| Crystal | Symmetry | System | Theory | Mean radial shift ⟨Δr⟩ of the defect's first neighbours (negative if inward) [Å] | Maximum change in position of a host atom [Å] |
|---|---|---|---|---|---|
| Ir3Ni | P-6m2 | neutral Ni-on-Ir antisite (next to 12 Ir), 36-atom cell | r2SCAN | -0.018 | 0.022 |